Task: estimate the r2SCAN+rVV10 result for hexagonal Zr(10-10) on top of columbite CaNb2O6(110) (remark: this method failed a lab check: work of separation).
Answer: work of separation (WoS) 2.42 J m⁻²

Q: What does r2SCAN+rVV10 give for hexagonal Hf2S(0001) on top of orthorhombic OsP2(010) (remark: this method failed a lab check: work of separation)?
A: The work of separation (WoS) is 3.86 J m⁻².

Task: estimate the r2SCAN+rVV10 result for P-3m1 Nd2O2S(01-11) on Fd-3m Si(100), fit 3.
Answer: work of separation (WoS) 1.08 J m⁻², shortest distance across the interface 1.71 Å and interface dipole -1.64 eV

Q: What does r2SCAN+rVV10 give for Fm-3m Al(111) on P42/mnm TiO2(100) (remark: this method failed a lab check: work of separation)?
A: The work of separation (WoS) is 1.15 J m⁻².

Q: What does r2SCAN+rVV10 give for Fm-3m Pt(111) on R-3m Bi2GeTe4(0001) (remark: this method failed a lab check: work of separation)?
A: The work of separation (WoS) is 1.58 J m⁻².

Task: estimate the r2SCAN+rVV10 result for cubic YIr2(111) on top of cubic ZrRu(111).
Answer: work of separation (WoS) 3.65 J m⁻², shortest distance across the interface 2.53 Å and V_CPD -0.249 eV

Task: estimate the r2SCAN+rVV10 result for rock-salt NdN(100) on top of rhombohedral Al2O3(11-23).
Answer: work of separation (WoS) 2.19 J m⁻², shortest distance across the interface 1.83 Å and interface dipole -0.780 eV

Task: estimate the r2SCAN+rVV10 result for tetragonal TeO2(110) on top of trigonal Tm2O2S(0001).
Answer: work of separation (WoS) 0.760 J m⁻², shortest distance across the interface 2.23 Å and interface dipole -0.319 eV

Task: estimate the r2SCAN+rVV10 result for Fm-3m Pt(111) on I4/mcm Mo5Ge3(110).
Answer: work of separation (WoS) 4.66 J m⁻², shortest distance across the interface 2.50 Å and V_CPD 1.27 eV

Q: What does r2SCAN+rVV10 give for fluorite-type NiSi2(111) on top of fcc Co(111)?
A: The work of separation (WoS) is 3.43 J m⁻², the shortest distance across the interface is 2.13 Å and the V_CPD is -0.575 eV.

Task: estimate the r2SCAN+rVV10 result for fcc Pt(111) on top of monoclinic Te2O5(001) (remark: this method failed a lab check: work of separation).
Answer: work of separation (WoS) 1.09 J m⁻²

Q: What does r2SCAN+rVV10 give for Cmcm YGe(001) on I-42m Cu2ZnGeS4(110) (remark: this method failed a lab check: work of separation)?
A: The work of separation (WoS) is 1.24 J m⁻².

Q: What does r2SCAN+rVV10 give for cubic Nb3Ge(111) on top of hexagonal SrAgP(0001) (remark: this method failed a lab check: work of separation)?
A: The work of separation (WoS) is 2.55 J m⁻².

Task: estimate the r2SCAN+rVV10 result for P63/mmc Ti(0001) on I4/mmm Bi2O2Se(103) (remark: this method failed a lab check: work of separation).
Answer: work of separation (WoS) 3.78 J m⁻²

Task: estimate the r2SCAN+rVV10 result for hexagonal TaSi2(10-10) on top of bcc W(110).
Answer: work of separation (WoS) 4.39 J m⁻², shortest distance across the interface 2.38 Å and V_CPD -0.490 eV

Q: What does r2SCAN+rVV10 give for rhombohedral RhF3(01-12) on top of rhombohedral Ga2O3(01-12)?
A: The work of separation (WoS) is 1.64 J m⁻², the shortest distance across the interface is 1.84 Å and the interface dipole is 2.33 eV.